First-principles data

crystal  symmetry  system  method  remark  result
pristine (001) facet of m-HfO2  -  C atom (in C4H10Al; bonded to 3 H and C; one of 2 alike) of reacted AlEt3 (split into C4H10Al (on Hf and O) and C2H5 (on Hf)), surface concentration Γ = 0.95 nm⁻²  PBEsol ΔSCF on r²SCAN+rVV10 geometries  its lab check passed, but had no case like this; the surface is metastable, as it has a lower form; other products may be lower  C 1s core-level binding energy (CLBE, from the surface's pre-adsorption vacuum level, aligned to one measured peak) 289.76 eV
one W atom coadsorbed with 0.25 monolayer of S on Pt(111)  -  -  transition-state theory on PBEsol  not checked against measurements; it has partly or wholly broken a bond of the surface; the added element's arrangement is assumed; the prefactor is assumed, and may be tenfold off  single-path hopping rate in the most favourable direction at 25 °C 0.068 s⁻¹; single-path hopping rate in the most favourable direction at 100 °C 54 s⁻¹; single-path hopping rate in the most favourable direction at 250 °C 120000 s⁻¹; single-path hopping rate in the most favourable direction at 400 °C 9.2e+06 s⁻¹
polar orthorhombic (Pca21) ZrO2 with Ho on 18.8% of the cation sites and compensating vacancies on 4.69% of the O sites  -  stress-free, one quasi-random Zr26Ho6O61 cell  DFT (r2SCAN)  not checked against measurements; the polar phase is strongly distorted; a more distorted form of the stress-free polar phase is lower  mean high-frequency relative permittivity 4.80
hydroxylated MgO(111), with 13.1 bridging OH per nm²  -  surface O atom (bonded to H and 3 Mg, and to C of the adsorbate; donating an H bond to O; 0.3 Å above the adsorbate-free surface's top heavy atom) beside intact adsorbed CF2, coverage 1.09 per nm²  r²SCAN ΔSCF on r²SCAN+rVV10 geometries  its lab check passed, but had no case like this; at best metastable, as a reacted form is lower  O 1s core-level binding energy (CLBE, from the surface's pre-adsorption vacuum level, aligned to one measured peak) 536.03 eV; O 1s binding energy shift relative to the substrate peak 3.80 eV; ΔBE_initial(O 1s) vs. substrate peak 3.31 eV; final-state component of the O 1s CLS (referenced to the substrate line) 0.49 eV
Ga vacancy near the pseudomorphic Al0.25Ga0.75N/GaN(0001) interface  -  GaN (000-1) N-face against Al0.25Ga0.75N, interface 2, 1.6 Å into GaN, site bonded to 4 N  hybrid DFT (HSE06)  one site in one model; this method missed its lab check  thermodynamic charge-state transition energy (0/-1) from the valence band top of GaN 1.33 eV; E_c − E(0/-1), GaN 1.88 eV; thermodynamic charge-state transition energy (0/-1) from the valence band top of Al0.25Ga0.75N 1.53 eV; E_c − E(0/-1), Al0.25Ga0.75N 2.19 eV; thermodynamic charge-state transition energy (-1/-2) from the valence band top of GaN 1.81 eV; E_c − E(-1/-2), GaN 1.40 eV
a-In-Ga-O (cation ratio In:Ga = 1:2)  -  O atom (bonded to 1 In and 2 Ga at 1.84 to 2.15 Å) (the lower in coupling of 2 such), defect-free, melt-quenched sample 7  LAK on r²SCAN geometries  such values missed their lab check; a learned potential made the glass  C_Q (e²qQ/h) of ¹⁷O 4.55 MHz
crystalline AlP (F-43m) containing 6.25 Te_P impurities per hundred P sites (1.5×10²¹ cm⁻³)  -  neutral dopants in a periodic supercell, undoped r2SCAN lattice parameters, without SOC  HSE06 on r²SCAN geometries  this method missed its lab check  calculated band gap change of the undoped host at the same electron concentration in a jellium background -0.074 eV; optical effective mass m*_opt of the dopant-free host with as many extra electrons and a uniform neutralizing background 0.433 m_0; bare free-carrier plasmon energy of the impurity-free host with the same number of added electrons in jellium 2.20 eV
antipolar orthorhombic (Pbca) ZrO2 with Nd on 6.25% of the cation sites and compensating vacancies on 1.56% of the O sites  -  clamped to the polar phase's (001) plane at 0% biaxial strain, in its own lowest orientation, one quasi-random Zr30Nd2O63 cell  r²SCAN+rVV10  not checked against measurements  energy difference from the polar Pca2_1 film, E − E_film(Pca2_1) -6.0 meV per formula unit
Si-terminated (112) slab of tetragonal WSi2 with Sc substituted at one Si site 0.5 Å below the surface  -  Sc displaced from the lattice site after relaxation  r²SCAN+rVV10 on rescaled rev-vdW-DF2 geometries  the same calculation in rev-vdW-DF2 missed its lab check on pure metals  substitutional energy of Sc at the Si site (μ_Sc and μ_Si from the pure solids) -0.98 eV; segregation energy E_seg with respect to the same type of site at a depth of 4.4 Å (negative if this site is favoured) -2.06 eV
regular N atom (as a self-trapping site) near the interface of SiO2 on Si3N4  -  at a depth of 6.2 Å in amorphous Si3N4 from interface 2, 3-fold coordinated by Si  HISS  one site in one model; the glass itself may hold the carrier; the carrier is trapped on other atoms nearby; the same calculation in HSE06 missed its lab check  E_t − E_v (+1/0), a-Si3N4 0.32 eV
MoC  P-6m2  Au migration by the vacancy mechanism, on C's site, paired with a vacancy of C  PBEsol on r²SCAN geometries  not checked against measurements; the host rearranges differently round the pair and the lone vacancy  impurity–vacancy binding energy (positive if attractive) 0.83 eV
freestanding (001)-oriented monoclinic ZrO2 (P21/c) thin film with a thickness of 6 cation layers  -  2×1 surface cell, unpassivated surfaces, 1 La_Zr and 1 F_O co-doping per 54 Å² supercell, dopants in the central layers of the slab  r²SCAN+rVV10  not checked against measurements; the k-mesh can miss a band edge  VBM depth below the mean vacuum level of the two faces 8.12 eV; electron affinity χ (two-surface average) 3.84 eV; calculated band gap (counting any surface states) 4.3 eV
(2×2)-O/Ru(0001) (0.25 ML, hcp hollow)  -  C atom (in CH3ClSi; bonded to 3 H and Si) of reacted SiMeCl3 (split into CH3ClSi (on O and Ru) and 2 × Cl (on Ru)), surface concentration Γ = 0.99 nm⁻²  r²SCAN on r²SCAN+rVV10 geometries  other products may be lower  C Bader charge (ground state) -0.79 e; Bader charge of C with the core hole (hole charge included) -1.40 e; number of electrons gained by the adsorbate on core-hole formation from Bader analysis, which overestimates the charge transfer 0.74
substitutional F at the O site in a-InGaZnO with In:Ga:Zn = 4:2:3  -  on O site, pre-defect bond distances 2.08 Å to Zn and 2.11/2.18/2.21 Å to In  HSE06 (relaxed in HSE06)  a learned potential made the glass; not checked against measurements; one site in one model  Fermi level, counted upwards from the conduction band minimum, at which the ion takes two electrons and parts into a neutral O vacancy and a distant ion (charge +1) 0.58 eV
cubic zirconium monocarbide  No. 225  Sn in solid solution, element-rich limits at μ_i = μ_i(pure element) or where a vacancy formation energy reaches zero, other compounds neglected  PBEsol on r²SCAN geometries  the same calculation in r2SCAN missed its lab check  Q (V_C mechanism, equilibrium, Zr-rich, from the most stable site) 2.88 eV; equilibrium E_a for C-vacancy-assisted diffusion from the ground-state site, C-rich 5.38 eV
a-In-Zn-O (cation ratio In:Zn = 1:3)  -  O atom (bonded to 1 In and 3 Zn; 3.11 Å from the defect) at interstitial H (charge -1; as a hydroxyl; nearest metals Zn at 2.5 Å, Zn at 2.6 Å, Zn at 2.7 Å, Zn at 2.7 Å and Zn at 2.8 Å)  LAK on r²SCAN geometries  such values missed their lab check; a learned potential made the glass; it may ionize in a larger cell; metals trap two of the electrons, and in HSE06 such forms are almost never as stable as charge +1; includes a lasting rearrangement of the glass  C_Q (e²qQ/h) of ¹⁷O 1.83 MHz
cubic wolfram  No. 223  S–vacancy complex, minimum-energy V_W site, S neighbors: 8 W  r²SCAN+rVV10 on rescaled r²SCAN geometries  not checked against measurements  vacancy trapping energy of interstitial sulfur neglecting zero-point energy (positive when trapping is favorable) 5.81 eV; trapping energy of interstitial sulfur at the vacancy (positive if trapping is favourable, including r2SCAN zero-point energy) 5.85 eV
the gas-phase addition WOCl4 + H2S → W(OH)(SH)Cl4  -  -  ωB97X-D3(BJ)  -  S(products) − S(reactants) at 298 K and 1 bar -143.6 J/(mol K); ZPE contribution to the enthalpy of reaction 14.3 kJ/mol
a-In–Ga–Zn–O with cation ratio In:Ga:Zn = 3:2:1  -  Ga atom (bonded to 4 O; 3.15 Å from the defect) at interstitial H (charge -1; as H on metal; nearest metals Zn at 1.7 Å, Zn at 1.8 Å, Ga at 3.1 Å, Zn at 3.1 Å and Ga at 3.2 Å)  DFT (r2SCAN)  such values missed their lab check; a learned potential made the glass; usually not the lowest form at this charge  ⁷¹Ga C_Q 10.5 MHz; EFG tensor asymmetry 0.71
elemental silicon  -  Co interstitial complexed with a substitutional Sn dopant (Co_i–Sn_Si), charge +1, spin 1, about C2v symmetry, nucleus: Si with 4 Si at 2.35 to 2.39 Å and 1 Co at 2.40 Å, 2.4 Å from the atom with the most spin, mean of 2 alike  hybrid DFT (HSE06)  -  integrated spin magnetization in the atom's Voronoi volume 0.034 electrons; s-projected spin magnetization within the atom's PAW sphere 0.002 electrons; site-projected net spin of p character (PAW sphere) 0.020 electrons; d-orbital spin population in the atom's PAW sphere -0.003 electrons
6-layer MoS2 polytype stacked AbA CaC BcB CaC AbA BcB (anion sites in capitals, lettered from the bottom)  -  site letters run upward through the stack, cations lowercase and anions uppercase  r²SCAN+rVV10  not checked against measurements  interlayer binding energy per interface 22.18 meV/Å²
aluminium nitride  No. 186  ordered alloy formed by replacing 1 out of every 8 Al atoms with Sn, wurtzite-type Al7SnN8, charge-neutral Cm cell, uniaxial tensile stress along [0001]  DFT (r2SCAN)  the cell distorts with no load, and only one orientation of that was followed  transverse strain along [-12-10] at 1% tensile strain -0.2 %; transverse strain along [-12-10] at 2.5% tensile strain -0.4 %; transverse strain along [-12-10] at 5% tensile strain -0.6 %; transverse strain along [-12-10] at 7.5% tensile strain -0.8 %; transverse strain along [-12-10] at 10% tensile strain -1.1 %; transverse strain along [-12-10] at 11.2% tensile strain -1.1 %
elementary step Rh(C2H4)2(acac)* → Rh(C2H4)2* + acac* over the Rh(100) slab  -  acac: acetylacetonate  harmonic transition-state theory on optB88-vdW//rev-vdW-DF2  the same calculation in rev-vdW-DF2 missed its lab check on barriers; DFT didn't follow the whole path  log10 of the forward rate constant in s⁻¹ at 200 °C 6.3; log10 of the forward rate constant in s⁻¹ at 300 °C 7.6; log10 of the forward rate constant in s⁻¹ at 400 °C 8.6; log10 of the reverse rate coefficient in s⁻¹ per surface site at 300 °C, for unit coverages of the reacting species -0.2; reactive sticking coefficient at 300 °C (log10) 0.0
Se-doped Si (Fd-3m, 3.9×10²⁰ cm⁻³, 0.781 at.% substitutional Se)  -  neutral dopants in a periodic supercell, undoped r2SCAN lattice parameters, without SOC  TASK on r²SCAN geometries  not checked against measurements; its carriers are neither clearly free nor bound; the conduction band edge is ill-defined  change in energy on doping of the lowest level arising from the conduction band edge splitting -0.229 eV; spectral weight of the lowest level formed by splitting of the conduction band edge E_c 45 %; ΔE_C on doping, 2nd-lowest sublevel of the split edge 0.033 eV; spectral weight of the second-lowest CBM-derived level 30 %; energy shift due to doping of the third-lowest-lying level of the split conduction band bottom 0.209 eV; spectral weight of the third-lowest level into which the conduction band edge splits 23 %